rev-vdW-DF2 gives interstitial sulfur just below the tungsten (100) surface (S areal density 1.2 nm⁻², energetically preferred site between 2.15 and 4.3 Å deep) (remark: a host atom moved far off its site) a height h of S above the top atoms of the bare surface of -2.27 angstrom, a distance from the sulfur atom to its nearest tungsten neighbor of 2.26 angstrom and a Bader charge on S of -1.07 e.
rev-vdW-DF2 predicts that the Si-terminated ZrSi2(021) slab with S substituted at one Si site 5.3 Å below the surface (c shortest, b longest axis (c < a < b)) has a height h of S above the top atoms of the bare surface of -5.24 angstrom, an off-site relaxation distance of sulfur of 0.05 angstrom, a distance from the sulfur atom to its nearest silicon neighbor of 2.71 angstrom, a distance from the sulfur atom to its nearest zirconium neighbor of 2.75 angstrom, a Bader charge on S of -1.00 e and a max. host atom displacement of 0.16 angstrom.